an unsupported 8-cation-layer ZrO2 (011) slab cleaved from the monoclinic P21/c phase (double-sided H2O adsorption, 2 per side per 38 Å² cell) was studied in PBEsol on r²SCAN+rVV10 geometries (remark: not checked against measurements; sensitive to the arrangement of H), where its abs(E_vac(top face) − E_vac(bottom face)) equals 0.01 eV. Within r²SCAN on r²SCAN+rVV10 geometries, an unsupported 5-cation-layer Hf0.5Zr0.5O2 (-111) slab cleaved from the monoclinic P21/c phase (alternating planes of hafnium and zirconium, uptake of 1 HCl per 44 Å² cell on each face) (remark: not checked against measurements; sensitive to the arrangement of H) is found to have an abs(E_vac(top face) − E_vac(bottom face)) of 0.02 eV. an unsupported 5-cation-layer HfO2 (111) slab cleaved from the monoclinic P21/c phase (each face with 2 O exchanged for NH per 49 Å²) was studied in r²SCAN on r²SCAN+rVV10 geometries (remark: not checked against measurements; sensitive to the arrangement of H), where its abs(E_vac(top face) − E_vac(bottom face)) equals 0.00 eV. an unsupported (100) thin film of brookite-phase TiO2 with 6 cation layers (3 adsorbed HF per face per 28 Å² surface unit cell, indices based on a 9.2 × 5.4 × 5.1 Å unit cell) was studied in r²SCAN on r²SCAN+rVV10 geometries (remark: not checked against measurements; some molecules are loosely bound and turn easily; sensitive to the arrangement of H), where its abs(E_vac(top face) − E_vac(bottom face)) equals 0.01 eV.